DFT results

r2SCAN gives RuPd2NiSi4 (Pm) a lattice constant a of 5.569 Å, a lattice constant b of 3.149 Å, a lattice constant c of 6.247 Å, a density of 7.352 g/cm³, a mean distance to the nearest neighbour of 2.380 Å and a β of the conventional cell of 90.27 °.
r²SCAN+rVV10 gives the lead cadmium sulfide Pb3Cd2S5 (I4/mmm) (-0.75% biaxial strain in the (100) plane) a hole mass (harmonic mean over directions) of 0.240 m_e, an energy relative to the unstrained cell of 1.005 meV/atom and a mean in-plane stress, positive in tension of -0.901 GPa.